DFT results

transition-state theory on rev-vdW-DF2//r2SCAN+rVV10 run on bare Ru(0001), reaction Ti(NMe2)4 → Ti(NMe2)3* + NMe2* (Ti(NMe2)4 = tetrakis(dimethylamido)titanium) at a full inhibitor layer of acetylacetone (enol) (bound by Hacac → C5H7O2* + ½ H2; 2.5 per nm²), less one molecule per cell,, 1.57 nm² cell, gas at 10 Pa (remark: not checked against measurements; a product has no bond to the surface, and might desorb; from a constrained structure, not a true saddle; the inhibitors move aside, over an unknown barrier; the product can fall back, so it assumes a further step that takes 1 s; with estimated vibrations) finished: log10 of the site-normalised net rate (s⁻¹) at 150 °C, parallel reactions not considered = -26.3, log10 of the site-normalised net rate (s⁻¹) at 250 °C, parallel reactions not considered = -25.2, log10 of the site-normalised net rate (s⁻¹) at 350 °C, parallel reactions not considered = -24.4
transition-state theory on optB88-vdW//r2SCAN+rVV10 run on OH-terminated disordered RuO₂ layer on Ru(0001) at 3.8 OH/nm², modelling native ruthenium oxide, reaction O-H* + Ru(tmm)(CO)3 → O-Ru(CO)3(tmm·H)* (Ru(tmm)(CO)3 = tricarbonyl(trimethylenemethane)ruthenium) at a full inhibitor layer of bis(dimethylamino)dimethylsilane (bound by SiMe2(NMe2)2 + H* → SiC4H12N* + C2H7N; 1.9 per nm²), less one molecule per cell,, at a gas pressure of 10 Pa, in a 1.57 nm² simulation cell (remark: not checked against measurements; from a constrained structure, not a true saddle; its electronic state is in doubt; one patch of a glass that a learned potential made; other bonds change too; the product can fall back, so it assumes a further step that takes 1 s; the true top may be higher; with estimated vibrations) finished: log10 of the site-normalised net rate (s⁻¹) at 150 °C, parallel reactions not considered = -1.9, log10 of the site-normalised net rate (s⁻¹) at 250 °C, parallel reactions not considered = -4.3, log10 of the site-normalised net rate (s⁻¹) at 350 °C, parallel reactions not considered = -5.8
transition-state theory on rev-vdW-DF2//r2SCAN+rVV10 run on amorphous Al₂O₃ film surface with an areal OH density of 7.2/nm², reaction phenol → OPh* + H* (by O-H scission), at a gas pressure of 10 Pa, in a 1.11 nm² simulation cell (remark: this method missed its lab check on sticking probabilities; a lower path may exist; includes a surface proton's move; one patch of a glass that a learned potential made; the product can fall back, so it assumes a further step that takes 1 s; the slab has a lower form; with estimated vibrations) finished: log10 of the site-normalised net rate (s⁻¹) at 150 °C, parallel reactions not considered = -1.5, log10 of the site-normalised net rate (s⁻¹) at 250 °C, parallel reactions not considered = -3.9, log10 of the site-normalised net rate (s⁻¹) at 350 °C, parallel reactions not considered = -5.6, log10 of the site-normalised net rate (s⁻¹) at 450 °C, parallel reactions not considered = -6.8
transition-state theory on HSE06-D3(BJ)//r2SCAN+rVV10 run on amorphous SiO₂ film surface with an areal OH density of 4.1/nm², reaction O-H* + SiMe2(C2H4CF3)(NMe2) → O-SiMe2(C2H4CF3)* + HNMe2 (SiMe2(C2H4CF3)(NMe2) = (dimethylamino)dimethyl(3,3,3-trifluoropropyl)silane), at a gas pressure of 10 Pa, in a 1.45 nm² simulation cell (remark: r2SCAN+rVV10 missed its lab check on sticking probabilities; one patch of a glass that a learned potential made; the saddle may be that of another motion; the slab has a lower form) finished: log10 of the site-normalised net rate (s⁻¹) at 150 °C, parallel reactions not considered = 0.6, log10 of the site-normalised net rate (s⁻¹) at 250 °C, parallel reactions not considered = -0.2, log10 of the site-normalised net rate (s⁻¹) at 350 °C, parallel reactions not considered = -0.8, log10 of the site-normalised net rate (s⁻¹) at 450 °C, parallel reactions not considered = -1.2
transition-state theory on optB88-vdW//r2SCAN+rVV10 run on amorphous Si3N4 with 4.3 NH2 and 4.3 NH per nm², reaction [C11H19O2]* + MoO2Cl2 → Cl* + [C11H19O2]MoO2Cl at a full inhibitor layer of 2,2,6,6-tetramethyl-3,5-heptanedione (enol) (bound by Hthd + NH2* → C11H19O2* + NH3; 1.7 per nm²), less one molecule per cell,, 1.16 nm² cell, gas at 10 Pa (remark: not checked against measurements; its edge-sharing tetrahedra may be unusually reactive; one patch of a glass that a learned potential made; the reference layer relaxed to a lower form; the slab has a lower form; with estimated vibrations) finished: log10 of the site-normalised net rate (s⁻¹) at 250 °C, parallel reactions not considered = -15.9, log10 of the site-normalised net rate (s⁻¹) at 400 °C, parallel reactions not considered = -12.4, log10 of the site-normalised net rate (s⁻¹) at 550 °C, parallel reactions not considered = -10.1
transition-state theory on r2SCAN+rVV10 run on clean W(110), reaction [C2H5O]* + Mo(PhEt)2 → [C2H5O]Mo(PhEt)* + PhEt (Mo(PhEt)2 = bis(ethylbenzene)molybdenum) at a full inhibitor layer of ethanol (bound by EtOH → C2H5O* + ½ H2; 6.7 per nm²), less one molecule per cell,, at a gas pressure of 10 Pa, in a 1.48 nm² simulation cell (remark: not checked against measurements; from a constrained structure, not a true saddle; the reference layer relaxed to a lower form; with estimated vibrations) finished: log10 of the site-normalised net rate (s⁻¹) at 150 °C, parallel reactions not considered = -29.7, log10 of the site-normalised net rate (s⁻¹) at 250 °C, parallel reactions not considered = -24.6, log10 of the site-normalised net rate (s⁻¹) at 350 °C, parallel reactions not considered = -21.0
transition-state theory on optB88-vdW//r2SCAN+rVV10 run on bare (100) face of TiN, reaction [C6H4N3]* + Ru(EtCp)2 → EtCp* + [C6H4N3]Ru(EtCp)* (Ru(EtCp)2 = bis(ethylcyclopentadienyl)ruthenium) at a full inhibitor layer of benzotriazole (bound by benzotriazole → C6H4N3* + ½ H2; 5.0 per nm²), less one molecule per cell,, at a gas pressure of 10 Pa, in a 1.78 nm² simulation cell (remark: not checked against measurements; from a constrained structure, not a true saddle; the final products' energy is unknown; with estimated vibrations) finished: log10 of the site-normalised net rate (s⁻¹) at 150 °C, parallel reactions not considered = -102.4, log10 of the site-normalised net rate (s⁻¹) at 250 °C, parallel reactions not considered = -83.0, log10 of the site-normalised net rate (s⁻¹) at 350 °C, parallel reactions not considered = -69.8
transition-state theory on optB88-vdW//r2SCAN+rVV10 run on Mo(110) with a (2×1) array of threefold-coordinated O adatoms at a coverage of 0.5 ML, reaction Ru(dmbd)(CO)3 → C9H9O3Ru* + H* (by C-H scission, on the surface's metal atoms; Ru(dmbd)(CO)3 = tricarbonyl(2,3-dimethylbutadiene)ruthenium), at a gas pressure of 10 Pa, in a 1.12 nm² simulation cell (remark: r2SCAN+rVV10 missed its lab check on sticking probabilities; assumes that the H is carried off; includes a rearrangement of the surface; with estimated vibrations) finished: log10 of the site-normalised net rate (s⁻¹) at 150 °C, parallel reactions not considered = -8.0, log10 of the site-normalised net rate (s⁻¹) at 250 °C, parallel reactions not considered = -4.0, log10 of the site-normalised net rate (s⁻¹) at 350 °C, parallel reactions not considered = -2.8, log10 of the site-normalised net rate (s⁻¹) at 450 °C, parallel reactions not considered = -2.9
transition-state theory on r2SCAN+rVV10 run on amorphous HfO₂ film surface with an areal OH density of 6.7/nm², reaction Hf(NMe2)4 → HfC8H24N4(H)* (in which the surface's O-H bond parts, with what it took from the surface in brackets; Hf(NMe2)4 = tetrakis(dimethylamido)hafnium) at a full inhibitor layer of ethanol (bound by EtOH + OH* → C2H5O* + H2O; 5.9 per nm²), at a gas pressure of 10 Pa, in a 1.19 nm² simulation cell (remark: not checked against measurements; a product has no bond to the surface, and might desorb; one patch of a glass that a learned potential made; the product can fall back, so it assumes a further step that takes 1 s; with estimated vibrations) finished: log10 of the site-normalised net rate (s⁻¹) at 150 °C, parallel reactions not considered = -32.9, log10 of the site-normalised net rate (s⁻¹) at 250 °C, parallel reactions not considered = -30.6, log10 of the site-normalised net rate (s⁻¹) at 350 °C, parallel reactions not considered = -29.0
transition-state theory on optB88-vdW//r2SCAN+rVV10 run on amorphous TiO₂ film surface with an areal OH density of 4.1/nm², reaction O-[C6H11]* + Ru(EtCp)2 → O-Ru(EtCp)* + [C6H11]EtCp (Ru(EtCp)2 = bis(ethylcyclopentadienyl)ruthenium) at a full inhibitor layer of 3-hexyne (bound by hexyne + H* → C6H11*; 2.7 per nm²), at a gas pressure of 10 Pa, in a 1.46 nm² simulation cell (remark: not checked against measurements; a higher saddle may lie on the way; an unconfirmed saddle; one patch of a glass that a learned potential made; the separated products may be too high; with estimated vibrations) finished: log10 of the site-normalised net rate (s⁻¹) at 150 °C, parallel reactions not considered = -26.6, log10 of the site-normalised net rate (s⁻¹) at 250 °C, parallel reactions not considered = -21.8, log10 of the site-normalised net rate (s⁻¹) at 350 °C, parallel reactions not considered = -18.6
transition-state theory on rev-vdW-DF2//r2SCAN+rVV10 run on bare TiSi₂ (C54) (001), reaction MoOF4 → MoOF3* + F*, at a gas pressure of 10 Pa, in a 1.57 nm² simulation cell (remark: this method missed its lab check on sticking probabilities; a lower, reacted state exists; an upper limit; its electronic state is in doubt; no saddle was found; other bonds change too; the slab has a lower form) finished: log10 of the site-normalised net rate (s⁻¹) at 150 °C, parallel reactions not considered = 4.3, log10 of the site-normalised net rate (s⁻¹) at 250 °C, parallel reactions not considered = 4.2, log10 of the site-normalised net rate (s⁻¹) at 350 °C, parallel reactions not considered = 4.2, log10 of the site-normalised net rate (s⁻¹) at 450 °C, parallel reactions not considered = 4.2
transition-state theory on r2SCAN+rVV10 run on 4H-SiC(0001), with one OH on each top Si atom, reaction O-H* + SiMe3(NMe2) → O-SiMe3* + HNMe2 (SiMe3(NMe2) = (dimethylamino)trimethylsilane), 0.98 nm² cell, gas at 10 Pa (remark: this method missed its lab check on sticking probabilities; a higher saddle may lie on the way; on the hexagonally stacked one of this polytype's two terraces) finished: log10 of the site-normalised net rate (s⁻¹) at 150 °C, parallel reactions not considered = -18.7, log10 of the site-normalised net rate (s⁻¹) at 250 °C, parallel reactions not considered = -16.1, log10 of the site-normalised net rate (s⁻¹) at 350 °C, parallel reactions not considered = -14.4, log10 of the site-normalised net rate (s⁻¹) at 450 °C, parallel reactions not considered = -13.1
transition-state theory on r2SCAN+rVV10 run on native copper oxide modeled as Cu₂O(100) with 5.6 bridging OH nm⁻², reaction O-H* + HfCl4 → O-HfCl3* + HCl, at a gas pressure of 10 Pa, in a 1.43 nm² simulation cell (remark: this method missed its lab check on sticking probabilities; with estimated vibrations) finished: log10 of the site-normalised net rate (s⁻¹) at 150 °C, parallel reactions not considered = 3.3, log10 of the site-normalised net rate (s⁻¹) at 250 °C, parallel reactions not considered = 4.1, log10 of the site-normalised net rate (s⁻¹) at 350 °C, parallel reactions not considered = 4.1, log10 of the site-normalised net rate (s⁻¹) at 450 °C, parallel reactions not considered = 4.0
transition-state theory on rev-vdW-DF2//r2SCAN+rVV10 run on bare Cu(111), reaction [C4H9S]* + Ru(dmbd)(CO)3 → [C4H9S]Ru(dmbd)(CO)2* + CO (Ru(dmbd)(CO)3 = tricarbonyl(2,3-dimethylbutadiene)ruthenium) at a full inhibitor layer of butanethiol (bound by BuSH → C4H9S* + ½ H2; 6.1 per nm²), 1.48 nm² cell, gas at 10 Pa (remark: not checked against measurements; from a constrained structure, not a true saddle; the final products' energy is unknown; with estimated vibrations) finished: log10 of the site-normalised net rate (s⁻¹) at 150 °C, parallel reactions not considered = -92.5, log10 of the site-normalised net rate (s⁻¹) at 250 °C, parallel reactions not considered = -75.5, log10 of the site-normalised net rate (s⁻¹) at 350 °C, parallel reactions not considered = -63.9
transition-state theory on HSE06-D3(BJ)//r2SCAN+rVV10 run on amorphous InGaZnO4 with 6.9 OH per nm², reaction Ru(EtCp)2 → Ru(EtCp)* + EtCp* (Ru(EtCp)2 = bis(ethylcyclopentadienyl)ruthenium), 1.16 nm² cell, gas at 10 Pa (remark: r2SCAN+rVV10 missed its lab check on sticking probabilities; crowded by its periodic images; one patch of a glass that a learned potential made; the product can fall back, so it assumes a further step that takes 1 s; the saddle covers only part of the step; the slab has a lower form; with estimated vibrations) finished: log10 of the site-normalised net rate (s⁻¹) at 150 °C, parallel reactions not considered = -24.0, log10 of the site-normalised net rate (s⁻¹) at 250 °C, parallel reactions not considered = -21.1, log10 of the site-normalised net rate (s⁻¹) at 350 °C, parallel reactions not considered = -20.1, log10 of the site-normalised net rate (s⁻¹) at 450 °C, parallel reactions not considered = -19.3
transition-state theory on optB88-vdW//r2SCAN+rVV10 run on amorphous Ta2O5 with 4.7 OH per nm², reaction [C4H9S]* + MoCl5 → Cl* + [C4H9S]MoCl4 at a full inhibitor layer of butanethiol (bound by BuSH + OH* → C4H9S* + H2O; 3.1 per nm²), less one molecule per cell,, 1.27 nm² cell, gas at 10 Pa (remark: not checked against measurements; one patch of a glass that a learned potential made; the slab has a lower form; with estimated vibrations) finished: log10 of the site-normalised net rate (s⁻¹) at 250 °C, parallel reactions not considered = 4.1, log10 of the site-normalised net rate (s⁻¹) at 400 °C, parallel reactions not considered = 4.1, log10 of the site-normalised net rate (s⁻¹) at 550 °C, parallel reactions not considered = 4.0
transition-state theory on r2SCAN+rVV10 run on hydrogen-passivated Si₀.₅Ge₀.₅(100)-(2×1) surface with a single H on every dimer atom, reaction Mo(CO)6 → Mo(CO)5* + CO, at a gas pressure of 10 Pa, in a 1.22 nm² simulation cell (remark: this method missed its lab check on sticking probabilities; one random arrangement of the alloy) finished: log10 of the site-normalised net rate (s⁻¹) at 150 °C, parallel reactions not considered = -11.2, log10 of the site-normalised net rate (s⁻¹) at 250 °C, parallel reactions not considered = -8.9, log10 of the site-normalised net rate (s⁻¹) at 350 °C, parallel reactions not considered = -7.3, log10 of the site-normalised net rate (s⁻¹) at 450 °C, parallel reactions not considered = -6.1
transition-state theory on rev-vdW-DF2//r2SCAN+rVV10 run on native oxide of molybdenum, modeled as amorphous MoO₃ with 4.1 OH per nm², reaction O-H* + MoCl5 → O-MoCl4* + HCl at a full inhibitor layer of aniline (bound by aniline + OH* → C6H6N* + H2O; 2.7 per nm²), less one molecule per cell,, at a gas pressure of 10 Pa, in a 1.46 nm² simulation cell (remark: not checked against measurements; from a constrained structure, not a true saddle; one patch of a glass that a learned potential made; the constraint may raise the top; the separated products may be too high; with estimated vibrations) finished: log10 of the site-normalised net rate (s⁻¹) at 250 °C, parallel reactions not considered = 2.5, log10 of the site-normalised net rate (s⁻¹) at 400 °C, parallel reactions not considered = 2.9, log10 of the site-normalised net rate (s⁻¹) at 550 °C, parallel reactions not considered = 2.4